formula	symmetry	system	theory	formation energy [eV per atom]
rhombohedral Ta$_{2}$MnF$_{12}$	R-3	-	optB86b-vdW	-3.2
Zn4Al2SbAsSe4	C2	-	r2SCAN meta-GGA	-0.7
monoclinic manganese(II) pyroarsenate	C2/c	-	r2SCAN meta-GGA	-1.6
rhombohedral perovskite rubidium germanium iodide	-	-	r²SCAN+rVV10	-0.9
orthorhombic VSeS	Imma	-	r2SCAN meta-GGA	-0.9
monoclinic TaSr$_{2}$N$_{3}$	C2/c	-	r2SCAN meta-GGA	-1.4
cubic WRb$_{8}$P$_{4}$	Fd-3m	-	r²SCAN+rVV10	-0.4
LaY2O3(OH)Se	R-3m	-	optB86b-vdW	-3.0
rhombohedral PbCd$_{4}$Zr$_{5}$B$_{8}$	R3m	-	r2SCAN meta-GGA	-0.7
Ta3InB3	Imma	-	r2SCAN meta-GGA	-0.6
cubic Ru$_{2}$FeTa	Fm-3m	-	r2SCAN meta-GGA	-0.3
rhombohedral IrMg$_{3}$O$_{6}$	R-3	-	r2SCAN meta-GGA	-2.1
tetragonal Cd$_{9}$Hg$_{11}$Te$_{4}$S$_{16}$	P-4	-	r²SCAN+rVV10	-0.4
Ti3Tc2Ru	Cmmm	-	r2SCAN meta-GGA	-0.6
triclinic AgIn$_{7}$Ge$_{7}$O$_{28}$S	P1	-	r2SCAN meta-GGA	-1.7
BaGeO3	P21	-	r2SCAN meta-GGA	-2.5
orthorhombic GaSbO$_{3}$	Pnma	-	HSE06+D3	-1.5
Bi8InSe12	P-3m1	-	r²SCAN+rVV10	-0.4
Ru2Ga5Ge	Pnnm	-	DFT (PBEsol)	-0.3
orthorhombic ZnHf$_{4}$N$_{2}$	Cmcm	-	r2SCAN meta-GGA	-1.2
triclinic Hf$_{7}$AlGe$_{15}$AsO$_{48}$	P1	nonmagnetic calculation	r2SCAN meta-GGA	-2.3
orthorhombic Li$_{3}$SbSe$_{4}$	Pmn2$_{1}$	-	r²SCAN+rVV10	-0.9
Ag47SbS24	Amm2	-	r²SCANh	-0.1
rhombohedral Ni$_{3}$O$_{8}$	R-3	-	r2SCAN meta-GGA	-0.6